Computed values

| formula | symmetry | theory | remark | result | lab value |
|---|---|---|---|---|---|
| Cs2LiLaF6 | No. 225 | r²SCAN | - | volumetric mass density 4.827 g cm⁻³; average nearest-neighbour interatomic distance 2.380 angstrom; cell length a 8.977 angstrom; F-site bond length averaged over the 2 nearest neighbours 2.244 angstrom | - |
| TiNb3Cu6Al2 | No. 164 | r²SCAN | - | volumetric mass density 7.440 g cm⁻³; average nearest-neighbour interatomic distance 2.626 angstrom; cell length a 4.296 angstrom; lattice parameter c 10.64 angstrom; Cu-site bond length averaged over the 8 nearest neighbours 2.640 angstrom | - |
| CoAgAl2 | No. 99 | GGA-PBEsol | - | volumetric mass density 6.519 g cm⁻³; average nearest-neighbour interatomic distance 2.495 angstrom; cell length a 3.190 angstrom; lattice parameter c 5.525 angstrom; Ag-site bond length averaged over the 14 nearest neighbours 2.858 angstrom | - |
| HfCoSi4 | No. 38 | GGA-PBEsol | - | volumetric mass density 7.046 g cm⁻³; average nearest-neighbour interatomic distance 2.450 angstrom; cell length a 3.652 angstrom; unit cell dimension b 3.536 angstrom; lattice parameter c 12.77 angstrom; Co-site bond length averaged over the 10 nearest neighbours 2.513 angstrom | - |
| La2ScAlO6 | P4/mmm | r²SCAN | - | volumetric mass density 6.113 g cm⁻³; average nearest-neighbour interatomic distance 2.075 angstrom; cell length a 3.950 angstrom; lattice parameter c 7.762 angstrom; Sc-site bond length averaged over the 6 nearest neighbours 2.006 angstrom | - |
| ordered Cd0.25Zn0.75S | No. 156 | GGA-PBEsol | - | volumetric mass density 4.413 g cm⁻³; average nearest-neighbour interatomic distance 2.340 angstrom; cell length a 3.858 angstrom; lattice parameter c 12.75 angstrom; Cd-site bond length averaged over the 4 nearest neighbours 2.480 angstrom | - |
| Zn4InScO7 | No. 194 | GGA-PBE | - | volumetric mass density 5.328 g cm⁻³; average nearest-neighbour interatomic distance 2.008 angstrom; cell length a 3.376 angstrom; lattice parameter c 33.67 angstrom; Sc-site bond length averaged over the 5 nearest neighbours 2.028 angstrom | - |
| Al5P3Sb2 | R3m | GGA-PBE | - | volumetric mass density 3.220 g cm⁻³; average nearest-neighbour interatomic distance 2.457 angstrom; cell length a 4.089 angstrom; lattice parameter c 50.36 angstrom; Sb-site bond length averaged over the 4 nearest neighbours 2.612 angstrom | - |
| HfSiGe2 | P-4m2 | GGA-PBEsol | - | volumetric mass density 5.969 g cm⁻³; average nearest-neighbour interatomic distance 2.471 angstrom; cell length a 3.955 angstrom; lattice parameter c 6.257 angstrom; Hf-site bond length averaged over the 4 nearest neighbours 2.635 angstrom | - |
| Sr3HfMn2O9 | No. 123 | GGA-PBE | not the ground state | volumetric mass density 6.207 g cm⁻³; average nearest-neighbour interatomic distance 2.095 angstrom; cell length a 3.989 angstrom; lattice parameter c 11.69 angstrom; Mn-site bond length averaged over the 6 nearest neighbours 1.954 angstrom | - |
| Ga2Al2N3Sb | No. 6 | r²SCAN | - | volumetric mass density 4.990 g cm⁻³; average nearest-neighbour interatomic distance 2.002 angstrom; cell length a 4.516 angstrom; unit cell dimension b 3.195 angstrom; lattice parameter c 8.240 angstrom; cell angle beta (conventional cell) 91.38 ° | - |
| CrP | No. 225 | GGA-PBEsol | - | volumetric mass density 4.959 g cm⁻³; average nearest-neighbour interatomic distance 2.404 angstrom; cell length a 4.808 angstrom; minimum nearest-neighbour distance for Cr 2.404 angstrom | CrP (Pnma): density = 5.49 g/cm³ (theoretical density) |
| W2NbVS8 | No. 25 | PBE+D3(BJ) | - | volumetric mass density 6.081 g cm⁻³; average nearest-neighbour interatomic distance 2.389 angstrom; cell length a 3.190 angstrom; unit cell dimension b 11.88 angstrom; lattice parameter c 5.534 angstrom; Nb-site bond length averaged over the 6 nearest neighbours 2.441 angstrom | - |
| Pb2SnMg2S5 | No. 160 | GGA-PBEsol | - | volumetric mass density 5.594 g cm⁻³; average nearest-neighbour interatomic distance 2.748 angstrom; cell length a 3.937 angstrom; lattice parameter c 49.22 angstrom; Mg-site bond length averaged over the 6 nearest neighbours 2.659 angstrom | - |
| ordered SnHf0.5Ti0.5O3 | No. 38 | r²SCAN | - | volumetric mass density 6.898 g cm⁻³; average nearest-neighbour interatomic distance 1.967 angstrom; cell length a 7.841 angstrom; unit cell dimension b 5.767 angstrom; lattice parameter c 5.960 angstrom; Sn-site bond length averaged over the 5 nearest neighbours 2.442 angstrom | - |
| CaCdPd5Zn5 | No. 156 | GGA-PBEsol | - | volumetric mass density 8.251 g cm⁻³; average nearest-neighbour interatomic distance 2.634 angstrom; cell length a 5.226 angstrom; lattice parameter c 8.606 angstrom; average distance from the Pd site to the atoms in its nearest-neighbour shell 2.637 angstrom | - |